At the r2SCAN molecular dynamics level, the recoil ejection of Al from the surface of bare α-Al2O3(1-102) (kick along the outward normal to the Al atom, which has 5 Al-O bonds to the surface and lies 0.41 Å below the highest atom, 1.22 nm² cell at 0 K) (remark: not checked against measurements; it probably comes clear as an ion, and the cost of making it neutral is counted) shows an outward kinetic energy left to the Al once it has escaped (estimated after a recoil of 19.8 eV) of 0.34 eV.